According to r2SCAN+U, Sr<sub>3</sub>CoTi<sub>2</sub>O<sub>9</sub> (strontium cobalt titanium oxide) (space group #164) has a c<sub>V</sub>(298 K) of 0.531 J/g·K.
According to r²SCAN, SrMgSn(PO<sub>4</sub>)<sub>2</sub> (space group #2) has a c<sub>V</sub>(298 K) of 0.530 J/g·K.